Q: What does HISS give for an O dangling bond with a single Hf back neighbor near the interface of an amorphous HfO$_2$ film on monolayer MoS$_2$ (1.4 Å into the amorphous HfO2 from interface 1, total charge 0, reaction: O-H + H′2 → O-H′ + HH′) (remark: one path at one site in one model; more than one step, with one saddle converged; not checked against measurements)?
A: The E(TS) w.r.t. isolated passivated site (q = 0) + gas-phase H$_2$ is 1.71 eV.